1. PbPt2O4 in P-1, (10-1) surface, ending in O over O and 2 Pt and, on the other side, ending in Pb over O: r2SCAN average surface formation energy 1.13 J/m^2, average tensile surface stress (τ11 + τ22)/2 0.6 N/m
2. TiPdAl(0001) slab in P6₃/mmc, no. 194, outermost layer PdAl, subsurface Ti and, on the other side, outermost layer Ti, subsurface PdAl: r2SCAN average surface formation energy 1.65 J/m^2, average tensile surface stress (τ11 + τ22)/2 1.3 N/m
3. ZrCu₅(1 1 1) slab in F4̄3m, no. 216, outermost layer Cu, subsurface Cu and Zr and, on the other side, outermost layer 3 Cu, subsurface Zr: r2SCAN average surface formation energy 1.75 J/m^2, average tensile surface stress (τ11 + τ22)/2 1.3 N/m
4. YCuSi(0001) slab in P6₃/mmc, no. 194, outermost layer CuSi, subsurface Y and, on the other side, outermost layer Y, subsurface CuSi: r2SCAN average surface formation energy 1.84 J/m^2, average tensile surface stress (τ11 + τ22)/2 1.7 N/m
5. HfZr2N in Cmc21, (021) surface, ending in half a plane of Zr over Zr and Zr and, on the other side, ending in half a plane of Zr over Hf: r2SCAN average surface formation energy 2.23 J/m^2, average tensile surface stress (τ11 + τ22)/2 2.1 N/m
6. monoclinic Cr₃Se₄(0 0 1) slab, outermost layer half a layer of Cr, subsurface Se: r2SCAN average surface formation energy 0.89 J/m^2, average tensile surface stress (τ11 + τ22)/2 0.5 N/m
7. Mg₂VRh₅B₂(3 1 0) slab in P4/mbm, no. 127, outermost layer Mg, subsurface B and, on the other side, outermost layer Mg, subsurface V₂Rh₂B₂: r2SCAN average surface formation energy 2.19 J/m^2, average tensile surface stress (τ11 + τ22)/2 0.6 N/m
8. Ba₃Nb₁₆O₂₃(1 1 0) slab in Cmmm, no. 65, outermost layer O, subsurface Ba and NbO and, on the other side, outermost layer O, subsurface NbO: r2SCAN average surface formation energy 1.32 J/m^2, average tensile surface stress (τ11 + τ22)/2 0.9 N/m
9. Co₃Pt₅(0 1 0) slab in Cmmm, no. 65, outermost layer Co₂Pt₂, subsurface CoPt₃ and, on the other side, outermost layer CoPt₃, subsurface Co₂Pt₂: r2SCAN average surface formation energy 2.14 J/m^2, average tensile surface stress (τ11 + τ22)/2 2.7 N/m
10. Nb₅MoSn₂(1 0 0) slab in P4̄m2, no. 115, outermost layer Nb₂Sn, subsurface Nb and, on the other side, outermost layer Nb, subsurface NbMoSn: r2SCAN average surface formation energy 2.21 J/m^2, average tensile surface stress (τ11 + τ22)/2 2.6 N/m
11. SrGaTeO₅(0 0 1) slab in C2/c, no. 15, outermost layer O, subsurface Te and, on the other side, outermost layer O, subsurface SrGaO: r2SCAN average surface formation energy 0.75 J/m^2, average tensile surface stress (τ11 + τ22)/2 0.4 N/m
12. Mg₃TeSe₂(3 3 1̄) slab in Cc, no. 9, outermost layer Mg, subsurface Mg₂TeSe₂ and, on the other side, outermost layer Mg₂TeSe₂, subsurface Mg: r2SCAN+rVV10 average surface formation energy 0.57 J/m^2, average tensile surface stress (τ11 + τ22)/2 0.2 N/m
13. GaAlSe3 in Cc, (110) surface, ending in Se over Ga and, on the other side, ending in Se over Se and Ga: r2SCAN+rVV10 average surface formation energy 0.81 J/m^2, average tensile surface stress (τ11 + τ22)/2 0.0 N/m
14. WAl₅(101̄0) slab in P6₃22, no. 182, outermost layer 4 Al, subsurface WAl₃ and, on the other side, outermost layer WAl₃, subsurface WAl₃: r2SCAN average surface formation energy 1.82 J/m^2, average tensile surface stress (τ11 + τ22)/2 1.0 N/m
15. SrIn₄(0 0 1) slab in C2/m, no. 12, outermost layer In, subsurface In and In and, on the other side, outermost layer Sr, subsurface In: r2SCAN average surface formation energy 0.62 J/m^2, average tensile surface stress (τ11 + τ22)/2 1.3 N/m
16. La₄RuAu₃(1 0 0) slab in Pm, no. 6, outermost layer half a layer of LaAu, subsurface La and, on the other side, outermost layer half a layer of LaAu, subsurface Au: r2SCAN average surface formation energy 0.92 J/m^2, average tensile surface stress (τ11 + τ22)/2 0.9 N/m